DFT results

Within r2SCAN, Ba(C2H2O4)(C2O4)·2H2O in C2/c is found to have a volumetric mass density of 2.69 g/cm3, an energy above the convex hull of competing phases of 57 meV atom⁻¹ and a crystal binding energy relative to isolated atoms of 4.93 eV/atom.